DFT (r2SCAN) gives a neutral gallium antisite on the molybdenum site (Ga_Mo) in Ga5MoHf2 [I4/mmm, No. 139] (32-atom cell, from the pure elements) an E_form of -0.99 eV.